Calculated properties

DFT-r2SCAN predicts that tetragonal Zn4Rh3Mg in P4/mmm has an interband part of Im ε(ω) at a photon energy of 3 eV of 8.5 and an interband part of Im ε(ω) at a photon energy of 5 eV of 8.5.